cubic Fr2TlLuF6 (space group Fm-3m) was studied in r2SCAN, where its energy above hull equals 0.0 meV/atom, its density equals 6.99 g/cm³ and its formation energy with spin-orbit coupling equals -3.290 eV/atom.
Ba2NH (space group R-3m) was studied in r2SCAN, where its distance to the next valence band equals 0.19 eV.
monoclinic RbAcSnSe3 (space group P2_1/m) was studied in r2SCAN+rVV10, where its formation energy equals -1.49 eV per atom.
rhombohedral Rb4KCuSb2 (space group R-3m) was studied in r2SCAN+rVV10, where its electron density of states mass equals 0.22 m_e, its effective density of conduction states at 300 K equals 2.5e+18 per cm³, its distance to the next conduction band equals 1.24 eV, its hole mass equals 2.6 m_e, its hole density of states mass equals 6.6 m_e and its effective density of valence states at 300 K equals 4.3e+20 per cm³.